Calculated properties

Compound  Symmetry  System  measured  Functional  Remark  Result
WTaV2Ge8  P-1  -  -  PET-MAD-S 1.6 (machine-learned potential)  -  S-wave velocity of the polycrystalline material 3.596 km s⁻¹; ΘD (elastic) 478.1 K
In3Sc2YSe6  C2/m  -  -  r2SCAN+SOC  -  volume per atom 27 A^3/atom
Ga2TeSe  P-6m2  -  -  PET-OMAD-S+D3(BJ) (machine-learned potential)  without LO-TO splitting  highest Γ-point phonon frequency 297 cm⁻¹
WMo3N4  P-3m1  -  -  DFT (LDA)  -  volume per atom 10 A^3/atom
Zr4CuAg  P4/mmm  -  -  DFT (PBEsol)  -  lowest optical-branch frequency at the BZ center (negative for an imaginary mode) 79.76 cm⁻¹
TiNbGe  P-62m  -  -  DFT (LDA)  doubtful: it includes the strain energy of another functional's geometry  heat of formation -0.6 eV per atom
Au2BaP2  P2_1/m  -  -  DFT (r2SCAN)  doubtful: this method may have relaxed the cell to another structure than the given one; without LO-TO splitting  highest Γ-point phonon frequency 273 cm⁻¹
Pt4V3Ta  I4/mmm  -  -  DFT (PBEsol)  -  DOS within ~0.4 eV of EF 0.788 states/eV per atom; Voigt–Reuss–Hill shear modulus 153.0 GPa; Young's modulus (Voigt–Reuss–Hill average) 386.0 GPa; maximum zone-centre vibrational frequency of the computational cell 269.3 cm⁻¹; mixing enthalpy with respect to P4/mmm VPt and P4/mmm TaPt 8.348 meV/atom; polycrystalline Poisson's ratio ν (Hill average) 0.262
Ba4SSe3  R-3m  -  -  DFT (PBEsol)  -  B0 42 GPa
AgRuCo  I4mm  -  -  PBEsol+DMFT  -  maximum dynamically screened moment of a d shell in the paramagnetic state 0.664 μB; maximum instantaneous local moment of a d shell 1.619 μB; quasi-particle mass in units of the bare band mass 1.826
cubic AlSb  -  +1.6% biaxial strain in the (110) plane  unstrained AlSb (F-43m): smallest direct gap 2.3 eV (300 K)  hybrid DFT (HSE06)  -  calculated smallest valence-to-conduction band gap at the same k-point 1.875 eV
Pt2AuZn3  P4/mmm  -  -  DFT (PBEsol)  without LO-TO splitting  highest Γ-point phonon frequency 213 cm⁻¹
PbZnCu2S2Se2  Fmm2  -  -  PET-OMat-S (machine-learned potential)  -  lowest optical-branch frequency at the BZ center (negative for an imaginary mode) 59.38 cm⁻¹
zincblende CdTe  -  at 4 GPa  CdTe (F-43m) at ambient pressure: shear modulus 13.9 GPa (polycrystal), C11 53.8 GPa (293 K), C44 19.5 GPa; CdTe (cubic, F-43m) at ambient pressure: Young's modulus 36.52 GPa; CdTe (zincblende, F-43m) at ambient pressure: C12 36.81 GPa (298 K)  DFT (PBEsol)  -  Voigt–Reuss–Hill shear modulus 12.17 GPa; Young's modulus (Voigt–Reuss–Hill average) 34.19 GPa; c11 69.11 GPa; c12 55.44 GPa; c44 17.89 GPa
PtAg4Sn  C2/m  -  -  DFT (PBEsol)  -  heat of formation -0.1 eV per atom
K2H6SiO6  R-3  -  -  TASK  -  calculated Eg 8.0 eV